DFT results

The magnesium–copper complex (Mg_Zn–Cu_Zn) in wurtzite zinc(II) oxide (charge +1, spin 1, about C1 symmetry, nucleus: Cu with 4 O at 1.89 to 1.90 Å, part of the defect and with the most spin) was studied in HSE06 (remark: not checked against measurements), where its quadrupole coupling eQVzz/h of ⁶³Cu equals -60.3 MHz and its field-gradient asymmetry η equals 0.10. Within HSE06, Ba on Hf's site next to interstitial Cu in monoclinic HfO2 (space group P21/c) (charge +1, spin 1, about C1 symmetry, nucleus: Cu with 4 O at 1.90 to 1.93 Å and 2 Hf at 2.55 to 2.56 Å, part of the defect and with the most spin) (remark: not checked against measurements) is found to have a quadrupole coupling eQVzz/h of ⁶³Cu of 19.2 MHz and a field-gradient asymmetry η of 0.61.